Calculated properties

Task: estimate the r2SCAN+U+rVV10 result for RbCoScCl₆ (C2).
Answer: Co atomic magnetic moment μ(Co) 2.68 Bohr magnetons

Q: What does r²SCAN give for La₈FeRh₂ (C2/m)?
A: The minimum La–Fe interatomic distance is 2.61 Å and the minimum La–Rh interatomic distance is 2.62 Å.

Q: What does r2SCAN + SOC give for C₃₀H₂₈N₂O₄ (P-1)?
A: The valence-band spin splitting Δv is 0.00 meV, the spin-splitting coefficient αVB is 0.00 eV Å, the spin splitting ΔCB is 0.00 meV and the spin-splitting coefficient αCB is 0.00 eV Å.

Q: What does r²SCAN give for LaNi2GaAs (P4/nmm)?
A: The spectral width of the indefinite-permittivity range is 0.00 eV and the average imaginary part of the interband relative permittivity (800–2500 nm) is 28.

Q: What does r²SCAN give for BaMgPd (P4/nmm)?
A: The ρλ along the worst axis is 50.6 ×10⁻¹⁶ Ω m².

Task: estimate the r²SCAN result for Ca₂Au₃Al₄Si₂ (Cmmm).
Answer: elastic tensor component C44 45.1 GPa, elastic tensor component C55 43.5 GPa and elastic tensor component C66 57.0 GPa

Q: What does r2SCAN+rVV10 give for Rb₂TiI₂Cl₄ (I4/mmm)?
A: The E_form is -1.86 eV/atom.

Q: What does r²SCAN give for marcasite-type CrSb₂?
A: The imaginary part of the dielectric constant due to interband transitions at 0.5 eV is 13, the imaginary part of the dielectric constant due to interband transitions at 0.75 eV is 17, the imaginary part of the dielectric constant due to interband transitions at 1 eV is 25, the imaginary part of the dielectric constant due to interband transitions at 1.25 eV is 23, the imaginary part of the dielectric constant due to interband transitions at 1.5 eV is 25 and the imaginary part of the dielectric constant due to interband transitions at 2 eV is 26.

Q: What does r²SCAN give for LaPd6P4 (P-6m2)?
A: The occupation n_3p per P atom is 3.5 and the centroid of the occupied P 3p PDOS (EF = 0) is -4.56 eV.

Q: What does r²SCAN give for ScMn₆Ge₆ (P6/mmm)?
A: The minimum Mn–Ge interatomic distance is 2.50 Å, the smallest germanium–germanium separation d_min is 2.61 Å and the minimum Sc–Ge interatomic distance is 2.74 Å.

Task: estimate the r2SCAN+rVV10 result for Ba₂H₂O (Ibam).
Answer: E_form -1.45 eV/atom

Q: What does r²SCAN give for PrZnGa (P63/mmc)?
A: The unscreened Drude ħω_p is 3.25 eV, the unscreened plasma energy (minimum over polarisation directions) is 2.06 eV, the lowest-energy plasmon is 12.98 eV, the plasmonic quality factor −ε1/ε2 at 633 nm is 0.01, the total solar absorptance of an opaque surface is 48 % and the visible light transmittance of a 10 nm film is 38 %.

Q: What does r2SCAN+U give for BaCoNb2O8 (P-1)?
A: The antiferromagnetic ordering temperature is 2.9 K, the mean-field ordering temperature is 5.7 K, the θCW is 3.0 K, the total magnon bandwidth W_mag is 5.2 meV, the maximum magnon velocity is 1.1 km s⁻¹ and the spin-wave velocity along the slowest direction is 0.15 km s⁻¹.

Task: estimate the r²SCAN result for Sc₂CoZn₃ (R-3m).
Answer: average atomic basin volume of scandium from Bader analysis 12.0 Å³, average atomic basin volume of cobalt from Bader analysis 18.2 Å³ and average atomic basin volume of zinc from Bader analysis 17.5 Å³

Task: estimate the r²SCAN result for Sr₆Pd₃Ga (P2₁/m).
Answer: minimum Pd–Ga interatomic distance 2.60 Å, smallest palladium–palladium separation d_min 2.86 Å and minimum Sr–Pd interatomic distance 2.99 Å

Task: estimate the r²SCAN result for Sc₄Co₃Ru (P4/mmm).
Answer: logarithmic volume derivative of the magnetic moment 2.04 and bulk modulus 106 GPa

Q: What does r2SCAN+U shifted to the HSE06 gap give for double perovskite Ca₂FeSbO₆?
A: The static refractive index n(0) is 2.01, the high-frequency dielectric constant ε∞ is 4.05, the n(589 nm) is 2.07, the Δn(λ → ∞) is 0.017, the birefringence (λ = 589 nm) is 0.021 and the Abbe number is 22.

Q: What does r²SCAN give for Ag₅Au (P-62m)?
A: The density of states at the Fermi energy including spin-orbit interaction is 0.27 per eV per atom.

Q: What does r2SCAN+rVV10 give for Sr6P2ON (C2/m)?
A: The occupation n_3p per P atom is 4.8, the centroid of the occupied P 3p PDOS (EF = 0) is -3.42 eV, the occupation n_2p per O atom is 5.4, the centroid of the occupied O 2p PDOS (EF = 0) is -5.44 eV, the occupation n_2p per N atom is 4.9 and the centroid of the occupied N 2p PDOS (EF = 0) is -3.03 eV.

Q: What does r²SCAN give for CuRuO₄ (Pnc2)?
A: The elastic tensor component C44 is 94.1 GPa, the elastic tensor component C55 is 78.4 GPa and the elastic tensor component C66 is 88.6 GPa.

Task: estimate the r2SCAN+rVV10 result for Mg₂ZnBi₂ (P3m1).
Answer: Pugh's ratio B/G 2.64, longitudinal sound velocity 3.14 km s⁻¹, shear-wave speed cs 1.58 km s⁻¹, average elastic wave velocity vm 1.77 km s⁻¹, T_Debye 177 K and minimum phonon thermal conductivity 0.40 W/(m K)

Q: What does r2SCAN+rVV10 give for C₅H₉N₉O₂S (P-1)?
A: The average net Bader charge per C atom is 0.49 e, the average net Bader charge per H atom is 0.27 e, the average net Bader charge per O atom is -1.04 e, the average net Bader charge per N atom is -0.44 e and the average net Bader charge per S atom is 1.22 e.

Q: What does r²SCAN give for CaMg₃Ag₄ (P4/mmm)?
A: The imaginary part of the dielectric constant due to interband transitions at 3 eV is 2.3 and the imaginary part of the dielectric constant due to interband transitions at 5 eV is 2.7.

Task: estimate the r²SCAN result for Ta₃AlC (Cmcm).
Answer: ρλ along the worst axis 39.9 ×10⁻¹⁶ Ω m²